Computed values

- K2PtBr6 (space group #87): DFT (r2SCAN) pressure coefficient of the mean refractive index 97.78 10⁻³ per GPa, maximum stress-optic coefficient 91.06 per TPa, max. AOFM for longitudinal acoustic waves 460.92 10⁻¹⁵ s³/kg, maximum Brillouin figure of merit n⁷p²/(ρv) 2896.8 10⁻⁹ m² s/kg
- CaSiH6 (space group #166): r²SCAN+rVV10 calculated bandgap 2.11 eV